| compound | space group | system | method | remark | result |
|---|---|---|---|---|---|
| TiSi2 | Cmcm | chlorine dopant on a silicon site, 4c silicon site, first neighbor another silicon atom 2.38 Å away | DFT (r2SCAN) | not checked against measurements | formation energy relative to that of Cl's most stable site (extreme Ti-rich limit, where a native defect costs no energy) 0.00 eV; formation energy relative to that of Cl's most stable site (extreme Si-rich limit, where a native defect costs no energy) 0.00 eV; formation energy relative to that of Cl's most stable site (chemical potentials midway between their two extremes) 0.00 eV |
| monoclinic HfO2 | P21/c | fluorine dopant on an oxygen site neighboring a fluorine interstitial defect, charge -1, spin 1/2, on the O site with 3 Hf at a mean 2.08 Å, about C1 symmetry, nucleus: Hf with 6 O at 2.12 to 2.23 Å and 2 F at 2.30 to 2.65 Å, with the most spin | PBEsol on HSE06 geometries | hardly checked against measurements for such a metal; the orbital term is left out, and may be large; the isotropic part lacks core polarization | isotropic ¹⁷⁷Hf hyperfine coupling a 0.41 MHz; axial ¹⁷⁷Hf hyperfine coupling b (A∥ = a + 2b) 6.43 MHz |
| monoclinic HfO2(010) between TiN(001) electrodes with 3.7 more O per nm² | - | O atom (bonded to 3 Hf at 2.00 to 2.13 Å; 2.8 Å from the defect's centre; 4.2 Å into the monoclinic HfO2(010) from the electrode's outer plane) at F on O's site (2.0 Å into the monoclinic HfO2(010) from the electrode's outer plane) in a stack | r2SCAN ΔSCF | atoms' shifts narrowly missed their lab check; one small model of the interface; the shift's zero is unsure by a few tenths of an eV | core-level O 1s binding-energy shift (relative to the mean line 3 to 5.5 Å from the metal in the monoclinic HfO2(010) without the defect) -0.05 eV |
| a-InZnO (In:Zn = 1:3) | - | Zn atom (with a share of the trapped electrons; neighbours O at 1.95, 2.04 and 2.11 Å; nearest metal Zn at 2.48 Å; 1.89 Å from the defect) at an O vacancy holding one H (charge -1; as H on metal; the missing O was bonded to 1 In and 3 Zn; nearest metals Zn at 1.9 Å, Zn at 2.0 Å, Zn at 2.1 Å, In at 2.1 Å and Zn at 3.0 Å) | HSE06 ΔSCF on r2SCAN geometries | not checked against measurements; a learned potential made the glass; it may ionize in a larger cell; metals trap two of the electrons, and in HSE06 such forms are almost never as stable as charge +1; without the cell's charged background, about 0.2 eV higher per unit of positive charge | core-level Zn 2p binding-energy shift (relative to its element's mean in the defect-free film) -0.10 eV |
| surface reaction CH3N(CH3)CHCN(CH3)CH3* + O* ⟶ CH3N(CH2)CHCN(CH3)CH3* + OH* on the Co(0001) slab | - | - | r2SCAN+rVV10//rev-vdW-DF2 | not checked against measurements | reaction energy (each species adsorbed separately) 0.02 eV |
| InGaZnO4 (amorphous) | - | Zn atom (bonded to 4 O; 3.60 Å from the defect) at an O vacancy holding one H (charge -1; as H on metal; the missing O was bonded to 2 Ga and 1 Zn; nearest metals Zn at 1.6 Å, Ga at 1.8 Å, Ga at 1.9 Å, Zn at 3.2 Å and In at 3.3 Å) | DFT (r2SCAN) | such values missed their lab check; a learned potential made the glass; it may ionize in a larger cell; metals trap two of the electrons, and in HSE06 such forms are almost never as stable as charge +1 | quadrupole coupling C_Q of ⁶⁷Zn 26.4 MHz; field-gradient asymmetry η 0.81 |
| Si | Fd-3m | Sc on Si's site at the coherent twin boundary on (111), charge -1, relative to its site in the bulk | PBEsol on rescaled r2SCAN geometries (VASP) | not checked against measurements; a lower structure may be missing | site energy (1.2 Å from the fault's middle, in hexagonal stacking) -0.028 eV; site energy (2.0 Å from the fault's middle, in cubic stacking) -0.358 eV |
| dissociation of adsorbed SiH2F2 into adsorbed SiH2F and F on Mo(110) | - | - | harmonic transition-state theory on rev-vdW-DF2 | this method missed its lab check on barriers; it probably has a faster way to split | log10 of the forward rate constant in s⁻¹ (200 °C) 7.7; log10 of the forward rate constant in s⁻¹ (300 °C) 8.6; log10 of the forward rate constant in s⁻¹ (400 °C) 9.2; log10 of the backward rate constant in s⁻¹ (300 °C, per site at unit coverages) 7.6; log10 of the reaction probability per collision from the gas (300 °C) 0.0 |
| BOH adsorbed on the Ru (0001) facet | - | - | rev-vdW-DF2 | - | net Bader charge on the adsorbate 0.05 e; work function change on adsorption (one adsorbate per 1.02 nm²) -0.24 eV; highest harmonic wavenumber of the adsorbate 3665 cm-1 |
| TeCl + H⁺ + 2e⁻ channel in the electron ionization of gas-phase TeHCl | - | - | CCSD(T)//ωB97X-D3(BJ) | not checked against measurements | thermochemical threshold energy at 0 K 16.18 eV |
| a rearranged form of amorphous SiO2 with F, after adsorbing 1.4 HF per nm² | - | 1.45 nm² cell | r2SCAN+rVV10 | a rebuilt layer, which a real surface needn't reach; one patch of a glass that a learned potential made | mean Bader charge (added F bonded to 1 Si) -0.86 e; mean F-Si bond length (added F bonded to 1 Si) 1.574 Å |
| anatase TiO2 | I41/amd | nitrogen dopant on an oxygen site neighboring a hydrogen interstitial defect, charge +1, spin 1/2, about Cs symmetry, nucleus: H with 1 N at 1.03 Å, part of the defect, 1.03 Å from the atom with the most spin | r2SCAN on HSE06 geometries | this charge is never the stable one | isotropic ¹H hyperfine coupling a -53.6 MHz; axial ¹H hyperfine coupling b (A∥ = a + 2b) 26.0 MHz; net spin on the atom (in its Voronoi cell) 0.048 electrons |
| Si3Ge (P-4m2) doped with indium to 2.5×10²⁰ cm⁻³ (0.694% of the silicon sites) | - | ordered alloy, periodic array of neutral dopants, site beside 2 Si and 2 Ge, at the undoped r2SCAN lattice, site symmetry mm2, no spin-orbit coupling | TASK on r2SCAN geometries | not checked against measurements; another form is close in energy, and other methods may prefer it; the Fermi level is uncertain | Fermi level below the valence band edge 0.181 eV; Fermi level below the conduction band edge 0.853 eV |
| R-stacked bilayer MoS2 halfway between the AbA BcB and AbA CaC stackings | - | 4 GPa pressure applied perpendicular to the layers, first letter is the lowest site, anion sites in capitals | rev-vdW-DF2 | not checked against measurements; sensitive to the choice of valence shells | energy (enthalpy) relative to AbA BcB stacking 39.53 meV per unit cell; interlayer spacing between the facing atomic planes 2.801 Å |
| EI fragmentation of gaseous Rh(N2) to Rh⁺ (Rh(N2) + e⁻ → Rh⁺ + N2 + 2e⁻) | - | - | PBE0-D3(BJ)//ωB97X-D3(BJ) | not checked against measurements; an atom's spin-orbit lowering may be too small | thermochemical threshold energy at 0 K 8.40 eV |
| originally pristine β-phase Si3N4(10-10) surface that has adsorbed 3.0 HF per square nanometer | - | 1.32 nm² surface cell | HSE06//r2SCAN+rVV10 | a rebuilt layer, which a real surface needn't reach | highest occupied level of the slab's upper half (relative to vacuum) -6.65 eV; lowest unoccupied level of the slab's upper half (relative to vacuum) -2.24 eV |